Calculated properties

a shorted capacitor of monoclinic (P21/c) HfO2 (001) between Rh(110) electrodes, 8 cation planes thick, clamped to the polar phase's lattice, twofold axis a along the polar phase's long axis, fcc Rh strained to fit the film, abrupt single-domain model by r2SCAN+rVV10 (remark: not checked against measurements) => total energy referenced to the corresponding polar-phase capacitor -38 meV per formula unit, ΔE_interfaces+field relative to the polar capacitor 0.01 J/m2